{"compound": "Pt2Ge", "space_group": "#194", "system": "(11-21) slab", "method": "DFT-r2SCAN", "workfunction [eV]": 5.06}
{"compound": "Cr5B3", "space_group": "#140", "system": "(213) slab, treated as non-magnetic", "method": "DFT-r2SCAN", "workfunction [eV]": 4.71, "experiment": "Cr5B3 (I4/mcm): work function = 2.72 eV (thermionic emission)"}
{"compound": "CaNbO3", "space_group": "Pnma", "system": "(100) surface", "method": "DFT-r2SCAN", "workfunction [eV]": 2.91}
{"compound": "MgPt3", "space_group": "#221", "system": "(111) slab", "method": "DFT-PBEsol", "workfunction [eV]": 4.91}
{"compound": "Ti4Fe3Co", "space_group": "#166", "system": "(0001) slab", "method": "DFT-r2SCAN", "workfunction [eV]": 3.91}
{"compound": "Dy3Rh4Ge13", "space_group": "#223", "system": "(211) slab", "method": "DFT-r2SCAN", "workfunction [eV]": 4.31}
{"compound": "Pd2HfGa", "space_group": "#194", "system": "(20-21) slab", "method": "DFT-PBEsol", "workfunction [eV]": 4.29}
{"compound": "Mg6Cd2Ti4O7", "space_group": "#164", "system": "(0001) slab", "method": "DFT-r2SCAN", "workfunction [eV]": 4.54}
{"compound": "KIrTe3", "space_group": "#11", "system": "(10-1) slab", "method": "r²SCAN+rVV10", "workfunction [eV]": 4.27}
{"compound": "Nb2B", "space_group": "#140", "system": "(101) slab", "method": "DFT-r2SCAN", "workfunction [eV]": 3.38}
{"compound": "CoAl6", "space_group": "#63", "system": "(221) slab, treated as non-magnetic", "method": "DFT-r2SCAN", "workfunction [eV]": 4.29}
{"compound": "ScIr3Ga2", "space_group": "Cmmm", "system": "(111) surface", "method": "DFT-r2SCAN", "workfunction [eV]": 4.37}